Computed values

Within LAK on r2SCAN geometries, an O atom (bonded to 2 In and 1 Ga; 3.86 Å from the defect) at an O vacancy (charge 0; the missing O was bonded to 2 In and 2 Zn; nearest metals In at 1.7 Å, Zn at 1.7 Å, In at 2.4 Å, Zn at 2.7 Å and Zn at 3.1 Å) in amorphous In-Ga-Zn oxide (In:Ga:Zn = 5:1:6) (remark: such values missed their lab check; a learned potential made the glass) is found to have a ¹⁷O quadrupolar coupling constant C_Q of 3.79 MHz. Within LAK on r2SCAN geometries, an O atom (bonded to 3 In and 1 Ga; 3.91 Å from the defect) at an O vacancy holding one H (charge +1; as H on metal; the missing O was bonded to 3 In and 1 Ga; nearest metals Ga at 2.0 Å, In at 2.1 Å, In at 2.2 Å, In at 2.4 Å and In at 3.6 Å) in amorphous oxide of In and Ga in the atomic ratio 3:1 (remark: such values missed their lab check; a learned potential made the glass) is found to have a ¹⁷O quadrupolar coupling constant C_Q of 1.86 MHz. An O atom (bonded to 2 In and 1 Ga; to 2 In, 1 Ga and 1 Zn without the defect; 2.84 Å from the defect) at an O vacancy (charge +2; the missing O was bonded to 2 In and 2 Zn; nearest metals In at 2.4 Å, In at 2.4 Å, Zn at 2.6 Å, Zn at 3.4 Å and Zn at 3.5 Å) in amorphous In-Ga-Zn oxide (In:Ga:Zn = 2:1:3) was studied in HSE06 on r2SCAN geometries (remark: such values missed their lab check; a learned potential made the glass), where its ¹⁷O quadrupolar coupling constant C_Q equals 4.45 MHz. An O atom (bonded to 4 In; 3.51 Å from the defect) at interstitial H (charge +1; as a hydroxyl; nearest metals In at 2.6 Å, In at 2.7 Å, In at 2.7 Å, In at 2.9 Å and In at 2.9 Å) in am-In2O3 was studied in HSE06 on r2SCAN geometries (remark: such values missed their lab check; a learned potential made the glass), where its ¹⁷O quadrupolar coupling constant C_Q equals 3.16 MHz. An O atom (neighbours Ga at 1.84 Å (which has 4 O), In at 2.12 Å (3 O), Zn at 2.13 Å (4 O), In at 2.21 Å (6 O); 3.18 Å from the defect) at an O vacancy holding one H (charge -1; as H on metal; the missing O was bonded to 3 In; nearest metals In at 1.7 Å, In at 1.7 Å, In at 2.2 Å, Zn at 3.1 Å and Zn at 3.3 Å) in low-density amorphous structure of InGaZnO4 at 4.75 grams per cubic centimetre was studied in HSE06 on r2SCAN geometries (remark: such values missed their lab check; a learned potential made the glass; it may ionize in a larger cell; metals trap two of the electrons, and in HSE06 such forms are almost never as stable as charge +1), where its ¹⁷O quadrupolar coupling constant C_Q equals -1.64 MHz and its asymmetry parameter η of the electric field gradient tensor equals 0.24. Within r2SCAN, an O atom (bonded to 2 Ga and 1 Zn; 2.66 Å from the defect) at interstitial H (charge +1; as a hydroxyl; nearest metals Zn at 2.4 Å, Ga at 2.5 Å, Ga at 2.8 Å, Ga at 2.8 Å and Ga at 2.9 Å) in amorphous oxide of Ga and Zn in the atomic ratio 2:1 (remark: such values missed their lab check; a learned potential made the glass; includes a lasting rearrangement of the glass; the sign means little, as η is near 1) is found to have a ¹⁷O quadrupolar coupling constant C_Q of 4.87 MHz and an asymmetry parameter η of the electric field gradient tensor of 0.94. An O atom (bonded to 1 In, 1 Ga and 2 Zn; 3.45 Å from the defect) at an O vacancy with one H 4.2 Å away (charge -1; as H on metal; the missing O was bonded to 2 In and 2 Ga; the metals nearest to the vacant site are In at 1.6 Å, Zn at 1.8 Å, Ga at 1.9 Å, Ga at 3.1 Å and Ga at 3.6 Å) in amorphous multicomponent oxide with In, Ga and Zn cations in a mole ratio of 2:3:1 was studied in LAK on r2SCAN geometries (remark: such values missed their lab check; a learned potential made the glass; it may ionize in a larger cell; metals trap two of the electrons, and in HSE06 such forms are almost never as stable as charge +1), where its ¹⁷O quadrupolar coupling constant C_Q equals 2.69 MHz. An O atom (bonded to 2 In and 1 Zn; 2.78 Å from the defect) at an O vacancy holding one H (charge -1; as H on metal; the missing O was bonded to 3 In; nearest metals In at 1.9 Å, In at 2.0 Å, In at 3.4 Å, In at 3.5 Å and Zn at 3.5 Å) in amorphous oxide of In and Zn in the atomic ratio 5:1 was studied in LAK on r2SCAN geometries (remark: such values missed their lab check; a learned potential made the glass; it may ionize in a larger cell; metals trap two of the electrons, and in HSE06 such forms are almost never as stable as charge +1), where its ¹⁷O quadrupolar coupling constant C_Q equals 4.15 MHz.